DFT results

FePtNi₂ in P4/mmm, #123; PBEsol; lowest optical phonon at the zone centre (negative if imaginary) 140.8 cm⁻¹
BeCdZn₂Te₄ in Cm, #8; r2SCAN; lowest optical phonon at the zone centre (negative if imaginary) 38.78 cm⁻¹; mean electronic relative permittivity 7.558; long-wavelength refractive index (mean over directions) 2.749
zinc-blende SiGe, +2.4% (110) biaxial strain; PET-MAD-S 1.6 (machine-learned potential); lowest optical phonon at the zone centre (negative if imaginary) 389.0 cm⁻¹; mean lattice thermal conductivity at 300 K 114.3 W/(m K); mean lattice thermal conductivity at 300 K with a single isotope of each element 170.1 W/(m K)
HfZr₂Co₃Zn₃In₃ in Imm2, #44, +1% (001) biaxial strain; r2SCAN; lowest optical phonon at the zone centre (negative if imaginary) 43.85 cm⁻¹
zirconium ditelluride (ZrTe₂) in R-3m, #166, +1% (0001) biaxial strain; HSE06+D3(BJ); lowest optical phonon at the zone centre (negative if imaginary) 105.3 cm⁻¹
MoPt2-type VPt₂, -0.75% (010) biaxial strain; MEAM (force field); lowest optical phonon at the zone centre (negative if imaginary) 111.4 cm⁻¹
In3Al2As5 in R3m; r2SCAN; lowest optical phonon at the zone centre (negative if imaginary) 35.32 cm⁻¹
PbO2 in Pnnm, at 4.5 GPa; PBEsol; lowest optical phonon at the zone centre (negative if imaginary) 86.99 cm⁻¹
copper(II) selenite (CuSeO₃) in P-1, #2, at the lattice parameters of AgSeO₃; r²SCAN+D3(BJ) (remark: doubtful: it relaxed to a cell whose proportions differ from the given one's by over 8%); lowest optical phonon at the zone centre (negative if imaginary) 74.28 cm⁻¹
PdSn₂ in Pnnm, #58; PBEsol; lowest optical phonon at the zone centre (negative if imaginary) 43.28 cm⁻¹; electron-phonon coupling constant λ 0.483; electrons' mean free path at 300 K 7.530 nm
half-Heusler MgPtSb, -0.5% (110) biaxial strain; PBEsol; lowest optical phonon at the zone centre (negative if imaginary) 137.0 cm⁻¹
Hg₂Zn₃S₂Te₃ in R3m, #160, under +1.5% shear between [1-100] and [11-20]; PET-OMAD-S (machine-learned potential); lowest optical phonon at the zone centre (negative if imaginary) 17.09 cm⁻¹
SnGe₃O₆ in R3, #146, pressure: 0.5 GPa; optB88-vdW; lowest optical phonon at the zone centre (negative if imaginary) 125.7 cm⁻¹
Hf2ZnN in P63/mmc, at 1.5 GPa; PBEsol; lowest optical phonon at the zone centre (negative if imaginary) 48.47 cm⁻¹
Al₄SiC₄ in P6₃mc, #186, under uniaxial strain of +3% in the [1-100] direction; HSE06; lowest optical phonon at the zone centre (negative if imaginary) 84.48 cm⁻¹
RaAl2H6 in R3m; PET-MAD-S 1.6 (machine-learned potential); lowest optical phonon at the zone centre (negative if imaginary) -293.2 cm⁻¹
Ruddlesden-Popper Ba₂ZrO₄ in I4/mmm, #139, under biaxial strain of -4.5% in the (001) plane, other dimensions fixed; r2SCAN; lowest optical phonon at the zone centre (negative if imaginary) 104.0 cm⁻¹; mean electronic relative permittivity 4.243; long-wavelength refractive index (mean over directions) 2.060; birefringence (extraordinary less ordinary index) 0.015
RhPSe in P213, at 10 GPa; PBEsol; lowest optical phonon at the zone centre (negative if imaginary) 146.7 cm⁻¹
SnGeSi₆ in P-42m, #111, under biaxial strain of +2.4% in the (001) plane, other dimensions fixed; PBEsol; lowest optical phonon at the zone centre (negative if imaginary) 83.07 cm⁻¹
Au₂Al₂SSe₃ in C2, #5; PET-OMAD-S (machine-learned potential); lowest optical phonon at the zone centre (negative if imaginary) 46.24 cm⁻¹
FeSi-type ruthenium monosilicide, under uniaxial strain of -3% in the [001] direction; r2SCAN; lowest optical phonon at the zone centre (negative if imaginary) 165.6 cm⁻¹
Hf₂SiGeO₈ in I-4m2, #119; SevenNet-0 (machine-learned potential); lowest optical phonon at the zone centre (negative if imaginary) 109.7 cm⁻¹
Co₃PtN in Pm-3m, #221; r2SCAN; lowest optical phonon at the zone centre (negative if imaginary) 129.3 cm⁻¹
Mg₂CdZn₃Te₆ in P3m1, #156, +2.4% (0001) biaxial strain; PBEsol; lowest optical phonon at the zone centre (negative if imaginary) 21.44 cm⁻¹
Hg₂SnTe₂Se₂ in P2, #3, pressure: 6 GPa; r2SCAN; lowest optical phonon at the zone centre (negative if imaginary) 19.83 cm⁻¹
TiZn₂Si in P4/mmm, #123, -2% (001) biaxial strain; r2SCAN; lowest optical phonon at the zone centre (negative if imaginary) 157.8 cm⁻¹
Ni7Ge in Fm-3m, +3.6% biaxial strain in the (001) plane; PBEsol; lowest optical phonon at the zone centre (negative if imaginary) 74.95 cm⁻¹
ZrSn₂S₆ in C2/m, #12; rVV10; lowest optical phonon at the zone centre (negative if imaginary) 28.10 cm⁻¹
Ti₂WIn in P4/mmm, #123, under uniaxial strain of +2% in the [110] direction; PBEsol; lowest optical phonon at the zone centre (negative if imaginary) 117.1 cm⁻¹
Ta₂Al₃Si in Fmmm, #69; PBEsol; lowest optical phonon at the zone centre (negative if imaginary) 69.20 cm⁻¹
Au2BrI in P-421m, +1% uniaxial strain along [110], other dimensions held; PET-MAD-S 1.6+D3(BJ) (machine-learned potential); lowest optical phonon at the zone centre (negative if imaginary) 20.87 cm⁻¹
AgCuAl2 in I-4m2; PET-OMat-S (machine-learned potential); lowest optical phonon at the zone centre (negative if imaginary) 106.0 cm⁻¹